Simulation summary

Q: What does PET-OMat-S (machine-learned potential) give for CdGeAsSb in Cc (-1% biaxial strain in the (100) plane)?
A: The strain-induced change in total energy is 1.580 meV atom⁻¹ and the mean in-plane stress σ∥ (positive = tensile) is -0.904 GPa.

Task: estimate the hybrid DFT (HSE06) result for CuGa₃Sb₂Te₂ in P-4m2.
Answer: computed band gap 0.69 eV

Q: What does PET-OMat-S (machine-learned potential) give for In₂LiS₂Sb in I-4m2?
A: The elastic tensor component C44 is 21.73 GPa, the νH is 0.282, the longitudinal wave velocity of the polycrystalline aggregate is 3.687 km/s, the isotropic aggregate VS is 2.031 km/s and the elastic-constant Debye temperature TD is 223.5 K.

Task: estimate the N12 result for MgAl2GeN4 in I-42m.
Answer: volume 10.7 Å3/atom

Task: estimate the DFT-PBEsol result for intermetallic CdAgCu in I4mm.
Answer: volume 15.8 Å3/atom

Q: What does hybrid DFT (HSE06) give for MnP-type WP in Pnma (+1% uniaxial strain along [100])?
A: The average DOS within approximately ±0.2 eV of the Fermi level is 0.285 states/eV per atom.

Q: What does r2SCAN+rVV10 give for SnPtS3Te in P3m1?
A: The average DOS within approximately ±0.2 eV of the Fermi level is 0.238 states/eV per atom.

Task: estimate the r2SCAN+SOC result for intermetallic Zn₃Cu in Pmmm.
Answer: average DOS within approximately ±0.2 eV of the Fermi level 0.234 states/eV per atom and mean Fermi velocity ⟨vF⟩ 11.47 10⁵ m/s